Cd2Hg3Zn3S8 (No. 156) was studied in r2SCAN meta-GGA, where its volume per atom equals 23.3 Å³/atom.
Hf2ZrTiO8 (Cmm2) (+2.4% biaxial strain in the (001) plane) was studied in r2SCAN meta-GGA (remark: without LO-TO splitting), where its top zone-centre optical mode equals 758 cm^-1.